Calculated properties

Compound, Space group, System, Method, Remark, Substitution energy E_sub [eV]
Bi2TeO5, Aem2, "Zr at the Bi position (3-fold site), substituted fraction x = 1/8", LDA, doubtful: it includes the strain energy of another functional's geometry, -5.32
Sn5Ge3Si4, P3m1, "O at the Ge position (next to 3 Ge and 1 Sn), substituted fraction x = 1/9", SevenNet-0 (machine-learned potential), -, -0.63